DFT results

trigonal HfPtS$_{2}$Se$_{2}$ (P3m1) was studied in r2SCAN+D3(BJ), where its lattice constant a equals 3.652 Å and its lattice constant c equals 11.40 Å.

Neutral Va$_{\mathrm{O}}$ (2-fold site) in trigonal CsVS$_{2}$O$_{8}$ (P$\bar{3}$) (36-atom supercell, referenced to the pure elements) was studied in r²SCAN (remark: doubtful: it includes the strain energy of another functional's geometry), where its defect formation energy equals 3.2 eV.

Neutral Vac$_{\mathrm{Pb}}$ (site 2 of 2) in orthorhombic MgPb$_{4}$S$_{5}$ (Immm) (30-atom supercell, referenced to the pure elements) was studied in GGA-PBEsol, where its defect formation energy equals 2.0 eV.

Neutral Vac$_{\mathrm{F}}$ (next to 4 Ba and 5 F) in hexagonal Ba$_{7}$F$_{12}$Cl$_{2}$ (P$\bar{6}$) (periodic cell with 42 atoms) was studied in GGA-PBEsol, where its net spin moment of the cell equals 1 μB and its largest spin moment on one atom equals 0.043 μB.

Within r²SCAN, Au substituting for Hf in HfNi2Si2 (I4/mmm) (1 in 5) is found to have a lattice constant a of 3.738 Å, a lattice constant c of 9.609 Å, a mean distance from the doped site to its 16 nearest neighbours of 2.967 Å and a change in volume per atom of 0.633 %.

Within PBEsol+D3, tetragonal BeCdSn$_{2}$P$_{4}$ (I$\bar{4}$) is found to have a volume of 22 Å³ per atom.

Within rSCAN, Ta$_{\mathrm{Ti}}$ in tetragonal Ti$_{2}$SiAs$_{3}$ (P$\bar{4}$m2) (1 out of 8) is found to have a density of states within about 0.4 eV of the Fermi level of 0.311 states/eV per atom.

Within r²SCAN, Al$_{\mathrm{Ge}}$ in tetragonal GeSiO$_{4}$ (I$\bar{4}$) (1 out of 5) is found to have a calculated widest gap near the Fermi level of 5.228 eV and a calculated gap between filled and empty levels of 0.000 eV.

Within LDA, a (010)-oriented surface of ordered In0.25Ga0.25Al0.5N (C2/m, No. 12) (7.5 Å film) (remark: doubtful: it includes the strain energy of another functional's geometry) is found to have a surface energy of 2.4 J/m².

Within BEEF-vdW, a (100)-oriented surface of orthorhombic MgZnO$_{2}$ (Pna2$_{1}$) (film thickness 14.1 Å) (remark: doubtful: it includes the strain energy of another functional's geometry) is found to have a surface energy of 1.2 J/m².

Within mBEEF, a (100)-oriented surface of orthorhombic Cd$_{2}$HgSe$_{2}$Te (Imm2) (film thickness 11.0 Å) (remark: doubtful: it includes the strain energy of another functional's geometry) is found to have a surface energy of 0.2 J/m².

Ta2CN (P-6m2) was studied in OFR2, where its density of states within about 0.2 eV of the Fermi level equals 0.519 states/eV per atom and its mean Fermi velocity equals 3.857 10⁵ m/s.